First-principles data

r2SCAN+SOC gives the Y3PtPd2In3 (10-10) surface in P-62m (slab thickness = 19.7 Å) (remark: doubtful) a density of states within about 0.2 eV of the Fermi level of 0.686 states/eV per atom.